## a free-standing (101) film of 4 cation layers cut from polar orthorhombic (Pca21) HfO2, polar axis c, with 1 × (OH⁻ added on the positive face and H⁺ added on the negative face) per 36 Å² cell
HSE06 on r²SCAN+rVV10 geometries results
remark: not checked against measurements; the bare film is only metastable; sensitive to the arrangement of H
ionisation potential shift relative to the clean slab (measured from the bulk valence band maximum, averaged over the two faces): 0.01 eV